First-principles data

| compound | symmetry | case | theory | substitution energy [eV] |
|---|---|---|---|---|
| B2 PdCu | Pm-3m | Zr_Cu, 1/16 substitution | DFT-r2SCAN | -2.87 |